Computed values

La<sub>2</sub>AgAuIn<sub>6</sub> (P4mm), superlattice period 2 + 2; PET-OMAD-S (machine-learned potential); cell volume per atom 25.0 Å³ per atom